| Formula | Symmetry | Method | Maximum local magnetic moment [μB] | Js [T] | Absolute spin polarisation at the Fermi level [%] | min(E_non-FM) − EFM [meV per magnetic atom] |
|---|---|---|---|---|---|---|
| AgCuPdO₂ | I4/mmm, No. 139 | r²SCAN | 0.33 | 0.00 | 0.00 | -10 |